Computed values

Formula; Symmetry; System; Functional; Result
Pt7Ni2; P-31m; at 7.5 GPa; HSEsol; "N(E) within ~0.2 eV of EF 0.487 states/eV per atom; spin polarization around the Fermi energy -4.48 %; largest local spin magnetic moment μ_spin 1.427 μ_B"
LaCoSn5; #123; -; LDA; N(E) within ~0.2 eV of EF 0.550 states/eV per atom